{"compound": "LiAu(OH)₂", "space_group": "Pccm", "method": "optB86b-vdW", "calculated minimum direct energy gap [eV]": 1.21}
{"compound": "PbZr(BO₃)₂", "space_group": "R-3", "method": "r²SCAN", "atomic volume [Å^3/atom]": 12.4}
{"compound": "LiMgAgC4", "space_group": "Cm", "method": "r²SCAN", "mass density [g cm⁻³]": 2.82, "cohesive energy Ec [eV/atom]": 4.87}
{"compound": "CuTaS₃", "space_group": "Pnma", "method": "PBE", "net spin moment [μB per atom]": 0.00}
{"compound": "TaNiOs2", "space_group": "C2/m", "method": "r²SCAN", "net spin moment [μB per atom]": 0.00}
{"compound": "RbCdAuSe₂", "space_group": "Cmme", "method": "r2SCAN+rVV10", "atomic volume [Å^3/atom]": 28.5}
{"compound": "SrGaSiH", "space_group": "P3m1", "method": "PBE", "net spin moment [μB per atom]": 0.00}
{"compound": "calcium tetrahydroborate", "space_group": "P3₁21", "method": "HSE06", "formation enthalpy [eV/atom]": -0.37}
{"compound": "ScCoIn2", "space_group": "Cmcm", "system": "no spin", "method": "r²SCAN", "bulk modulus K [GPa]": 91}
{"compound": "NiFeOF₃", "space_group": "P-42₁m", "system": "transition: Néel", "method": "r2SCAN+U fit to orders", "Weiss temperature θ from a fit to spin-configuration energies [K]": -224}
{"compound": "Mn₃O₅(OH)", "space_group": "Cm", "method": "r2SCAN+U+rVV10", "highest magnetic moment on any atom [Bohr magnetons]": 3.25, "Js [T]": 0.51, "energy of the lowest non-ferromagnetic order relative to the ferromagnetic state [meV per magnetic atom]": -9}
{"compound": "La₃Pd₃Bi₂Sb", "space_group": "Cmc2₁", "system": "spin polarisation off", "method": "r²SCAN", "mass density [g cm⁻³]": 9.00, "cohesive energy Ec [eV/atom]": 4.59, "total density of states (TDOS) at EF [per eV per atom]": 0.07}
{"compound": "KTaS₃", "space_group": "P6₃mc", "method": "HSEsol", "calculated minimum direct energy gap [eV]": 0.66, "mass density [g cm⁻³]": 4.21, "formation energy ΔEcp relative to the most competing phases [meV/atom]": 46}
{"compound": "Mg₃CoO₄", "space_group": "I4/mmm", "method": "r2SCAN+U", "highest magnetic moment on any atom [Bohr magnetons]": 2.58, "Js [T]": 0.00, "energy of the lowest non-ferromagnetic order relative to the ferromagnetic state [meV per magnetic atom]": -66}
{"compound": "Y₃Ni₂Ge₃Si", "space_group": "Cm", "method": "r²SCAN", "atomic volume [Å^3/atom]": 18.5}
{"compound": "Ba₂PbI₆", "space_group": "P-62m", "method": "HSE06+D3", "net spin moment [μB per atom]": 0.00}
{"compound": "Pb2O(SeO4)", "space_group": "C2/m", "method": "r2SCAN+rVV10", "net spin moment [μB per atom]": 0.00}
{"compound": "VNBr₂", "space_group": "C2/m", "method": "HSE06+D3", "calculated VBM–CBM gap [eV]": 2.99}
{"compound": "niobium(IV) sulfide", "space_group": "P-6m2", "experiment": "NbS2 (phase not stated): formation enthalpy = -356 kJ/mol (298.15 K)", "method": "r2SCAN+rVV10", "formation enthalpy [eV/atom]": -1.20}
{"compound": "niobium dioxide fluoride", "space_group": "Amm2", "experiment": "NbO2F (cubic, Pm-3m): density = 4 g/cm³ (298 K)", "method": "r2SCAN+D4", "mass density [g cm⁻³]": 3.88}
{"compound": "AuS₂At", "space_group": "C2/m", "method": "r2SCAN+D4", "atomic volume [Å^3/atom]": 26.4}
{"compound": "YFeN2", "space_group": "P4/nmm", "method": "r²SCAN", "net spin moment [μB per atom]": 0.00}
{"compound": "Cu₂AuTaTe₄", "space_group": "P-42m", "method": "HSE06", "calculated VBM–CBM gap [eV]": 1.46}
{"compound": "Tl₂CdSnSe₄", "space_group": "Cmcm", "experiment": "Tl2CdSnSe4 (α, tetragonal, I-42m): density = 7.144 g/cm³ (calculated from X-ray lattice parameters)", "method": "r2SCAN+rVV10", "mass density [g cm⁻³]": 7.13, "formation energy ΔEcp relative to the most competing phases [meV/atom]": -18, "cohesive energy Ec [eV/atom]": 3.10}